hexagonal Co (space group P6₃/mmc), cleavage along the (101̄0) plane, cleaved between atomic layers spaced 1.42 Å apart by RPBE on rescaled PBEsol geometries (remark: not checked against measurements) => work of cleavage into two relaxed (1×1) surfaces 4.05 J/m², sum of the unrelaxed surface energies of the two cleavage faces (γ_1 + γ_2) 4.11 J/m², σ_max of the rigid traction–separation curve (estimated at the PBEsol peak position) 29.0 GPa
cubic IrAl (space group Pm3̄m), cleavage along the (110) plane, iridium and aluminum in the top layer of each fracture surface, split between planes spaced 2.12 Å apart by PBEsol on rescaled r2SCAN geometries (remark: not checked against measurements) => work of cleavage into two relaxed (1×1) surfaces 4.05 J/m², sum of the unrelaxed surface energies of the two cleavage faces (γ_1 + γ_2) 4.53 J/m², σ_max of the rigid traction–separation curve (estimated at the r²SCAN peak position) 32.2 GPa
tetragonal MgF₂ (space group P4₂/mnm), cleavage along the (110) plane, rutile form, two fluorine-terminated surfaces, layer spacing at the cut 0.69 Å before cleavage by PBEsol on rescaled r2SCAN geometries (remark: not checked against measurements) => work of cleavage into two relaxed (1×1) surfaces 1.358 J/m², sum of the unrelaxed surface energies of the two cleavage faces (γ_1 + γ_2) 1.762 J/m², σ_max of the rigid traction–separation curve (estimated at the r²SCAN peak position) 13.4 GPa
trigonal Ni₂Al₃ (space group P3̄m1), cleavage along the (0001) plane, D513 structure, cut between atomic planes 1.44 Å apart, with Al outermost on both sides by r²SCAN (remark: not checked against measurements) => work of cleavage into two relaxed (1×1) surfaces 3.71 J/m², sum of the unrelaxed surface energies of the two cleavage faces (γ_1 + γ_2) 3.81 J/m², σ_max of the rigid traction–separation curve 24.9 GPa, opening displacement at peak traction 0.6 Å, unrelaxed cleavage energy per broken bond 0.66 eV
cubic Rh (space group Fm3̄m), (111) cleavage with Be replacing Rh atoms at the fracture plane, Be coverage 4.0 atoms nm⁻² or 1 per 4 primitive 1×1 cells, no net cell charge, cleavage through a 2.19 Å interlayer gap by r²SCAN (remark: not checked against measurements) => relaxed cleavage energy (sum over both faces) 4.49 J/m²
cubic Si (space group Fd3̄m), cleavage along the (210) plane, stepped cut, 6.66 Å × 10.18 Å cell with a cell angle of 103° by PBEsol on rescaled r2SCAN geometries (remark: not checked against measurements; may be of another magnetic state) => ideal work of separation to form two relaxed surfaces in the most favorable configuration found with r2SCAN 2.98 J/m²
cubic InSb (space group F4̄3m), cleavage along the (110) plane, indium and antimony in the top layer of each fracture surface, split between planes spaced 2.32 Å apart by r²SCAN (remark: not checked against measurements) => work of cleavage into two relaxed (1×1) surfaces 0.885 J/m², sum of the unrelaxed surface energies of the two cleavage faces (γ_1 + γ_2) 1.571 J/m², σ_max of the rigid traction–separation curve 9.64 GPa, opening displacement at peak traction 0.69 Å, unrelaxed cleavage energy per broken bond 1.49 eV
HfO2 (space group P21/c), cleavage on the (-111) plane, baddeleyite structure, axes a < b < c, β = 100°, cut between atomic planes 0.67 Å apart, with O outermost on both sides by r2SCAN+rVV10 on r2SCAN geometries (remark: not checked against measurements) => work of cleavage into two relaxed (1×1) surfaces 3.03 J/m², sum of the unrelaxed surface energies of the two cleavage faces (γ_1 + γ_2) 3.90 J/m², σ_max of the rigid traction–separation curve (estimated at the r²SCAN peak position) 30.2 GPa
orthorhombic NiSi (space group Pnma), cleavage along the (100) plane, MnP-type structure, axes b < a < c, cut between atomic planes 0.87 Å apart, with Ni outermost on one side and Si on the other by r2SCAN+rVV10 on r2SCAN geometries (remark: not checked against measurements; r2SCAN probably overstates the clean faces' magnetism) => work of cleavage into two relaxed (1×1) surfaces 5.20 J/m²
cubic Al (space group Fm3̄m), (111) cleavage with Zr replacing Al atoms at the fracture plane, Zr coverage 3.63 atoms nm⁻² or 1 per 4 primitive 1×1 cells, no net cell charge, cleavage through a 2.30 Å interlayer gap by r2SCAN+rVV10 on r2SCAN geometries (remark: not checked against measurements) => relaxed cleavage energy (sum over both faces) 2.33 J/m²
hexagonal Ru (space group P6₃/mmc), cleavage fracture along a (0001) sheet of H_i defects, 15.79 H atoms/nm² (1 per primitive in-plane cell), charge-neutral supercell, cleaved between atomic layers 2.13 Å apart by r2SCAN+rVV10 on r2SCAN geometries (remark: not checked against measurements) => relaxed cleavage energy (sum over both faces) 4.16 J/m²
cubic RuAl (space group Pm3̄m), cleavage along the (100) plane, cut between atomic planes 1.49 Å apart, with Ru outermost on one side and Al on the other, reconstructed in a cell of 4.22 × 4.22 Å by r²SCAN (remark: not checked against measurements; r2SCAN probably overstates the clean faces' magnetism) => ideal work of separation to form two relaxed surfaces in the most favorable configuration found with r2SCAN 5.52 J/m²
cubic MgO (space group Fm3̄m), cleavage along the (211) plane, stepped fracture surface, lateral cell size 5.93 Å by 7.27 Å by PBEsol on rescaled r2SCAN geometries (remark: not checked against measurements) => ideal work of separation to form two relaxed surfaces in the most favorable configuration found with r2SCAN 4.29 J/m²
Cu (space group Fm-3m), cleavage through a sheet of interstitial H in the (111) plane, 9.04 H per nm² or 1 per 2 primitive cells of the plane, neutral cell, cut between atomic planes 2.06 Å apart by r²SCAN (remark: not checked against measurements) => relaxed cleavage energy (sum over both faces) 2.05 J/m²
fcc Al(111) / ~10 Å melt-quenched TaN / fcc Al(111) junction, mean of 3 small samples, listed from the bottom up, close-packed rows parallel, the two leads twinned by r²SCAN (remark: this method missed its lab check; a learned potential made the glass; the film is partly ordered; the parted faces rebuild) => relaxed W_sep at the weakest rigid cut 1.64 J/m²
cubic Ir (space group Fm3̄m), cleavage along the (310) plane, cleaved between atomic layers spaced 0.61 Å apart by r²SCAN (remark: not checked against measurements) => work of cleavage into two relaxed (1×1) surfaces 6.68 J/m², sum of the unrelaxed surface energies of the two cleavage faces (γ_1 + γ_2) 7.12 J/m², σ_max of the rigid traction–separation curve 43.5 GPa, opening displacement at peak traction 0.51 Å, unrelaxed cleavage energy per broken bond 0.74 eV